Simulation summary

Calculations on the MgCuGa (010) surface in Cmcm with RPBE yield a RPBE adsorption energy of H of -0.01 eV, a RPBE-calculated adsorption energy E<sub>ads</sub> for CH<sub>3</sub> of 1.18 eV and a RPBE-calculated ΔE<sub>ads</sub>(H) − ΔE<sub>ads</sub>(CH<sub>3</sub>) of -1.19 eV.
Calculations on half-Heusler YbPdBi with r²SCAN+rVV10 (remark: the magnetic order is undecided) yield a magnetic moment per atom of 0.1 Bohr magnetons per atom.